Task: estimate the phonons alone in r²SCAN, at 300 K result for the palladium indium hydride Pd$_{3}$InH (Pm$\bar{3}$m).
Answer: r2SCAN electron mean free path at 300 K 27.2 nm

Q: What does phonons alone in r²SCAN, at 300 K give for intermetallic LuMgPd$_{2}$ (Fm$\bar{3}$m)?
A: The r2SCAN electron mean free path at 300 K is 11.0 nm.

Task: estimate the phonons alone in r²SCAN, at 300 K result for rock-salt titanium carbide.
Answer: r2SCAN electron mean free path at 300 K 23.2 nm

Task: estimate the phonons alone in r²SCAN, at 300 K result for CrB-type zirconium monosilicide.
Answer: r2SCAN electron mean free path at 300 K 18.6 nm

Task: estimate the phonons alone in r²SCAN, at 300 K result for NaRhH3 (Pm-3m).
Answer: r2SCAN electron mean free path at 300 K 114.4 nm

Q: What does phonons alone in r²SCAN, at 300 K give for the magnesium platinum selenide MgPt$_{5}$Se (P4/mmm)?
A: The r2SCAN electron mean free path at 300 K is 11.9 nm.

Task: estimate the phonons alone in r²SCAN, at 300 K result for the calcium nickel rhodium hydride Ca$_{2}$NiRhH$_{6}$ (Fm$\bar{3}$m).
Answer: r2SCAN electron mean free path at 300 K 53.1 nm

Task: estimate the phonons alone in r²SCAN, at 300 K result for the lutetium platinum nitride Lu$_{2}$PtN$_{2}$ (I4/mmm).
Answer: r2SCAN electron mean free path at 300 K 31.8 nm